Computed values

Si vacancy with added 3 H near the interface of nitrided SiO2 on 4H-SiC(11-20), site 2.2 Å into 4H-SiC from slab interface 1 / TASK (remark: one site in one model; shallow levels aren't counted) / stable charge state q at EF = EV (4H-SiC): 0.00 e / most stable charge state when EF lies at the CBM of 4H-SiC: -1 e